First-principles data

When PbSn$_3$SSe$_2$Te in No. 47 is calculated with DFT-LDA (remark: doubtful: the cell and its end members may not have kept one structure), the energy of mixing ΔE$_{mix}$ (reference states: Pb$_4$SSe$_2$Te and Sn$_4$SSe$_2$Te, both in space group Pmmm) is -4.192 meV per atom. When SnPb3SSe2Te in Pmmm is calculated with HSE06 hybrid DFT (remark: doubtful: it includes the strain energy of another functional's geometry), the energy of mixing ΔE$_{mix}$ (reference states: Pb$_4$SSe$_2$Te and Sn$_4$SSe$_2$Te, both in space group Pmmm) is 3.390 meV per atom.